Computed values

Formula; Symmetry; Case; Functional; Remark; Result
HgZn3Se2Te2; Pm, No. 6; -; AM05; doubtful: the gap is so narrow that the bands may be inverted; electron band mass 0.04 mₑ
AuAlSeS; Pma2, No. 28; -; optB88-vdW; -; calculated bandgap energy 1.36 eV
Ti3PtN; Pm-3m, No. 221; with the lattice vectors of Cr3PtN; LDA (VWN); -; DOS within ~0.2 eV of EF 0.742 states/eV per atom
Ta2NbRu3Ni3Cu3; P-1; -; DFT-HSE06; -; "DOS within ~0.4 eV of EF 0.219 states/eV per atom; E_mix (ref. NbRuNiCu and TaRuNiCu, both Pmmm) 0.085 meV per atom"
La2Ni3Ge; P-6m2, No. 187; -; HISS+SOC; -; bulk modulus K 92 GPa
Tm2In; P63/mmc, No. 194; -; DFT-PBEsol; -; "DOS within ~0.4 eV of EF 5.053 states/eV per atom; spin polarization near the Fermi level -85.72 %; max. atomic spin moment ms 1.357 μB"
InGa3P3Sb; P3m1, No. 156; biaxially strained by +0.8% in the (11-20) plane; DFT-PBEsol; -; softest optical mode frequency at q = 0 (negative if unstable) 41.46 1/cm
Mn2FeB2; Cmmm, No. 65; -; DFT-r2SCAN; -; V/N 9.1 A^3/atom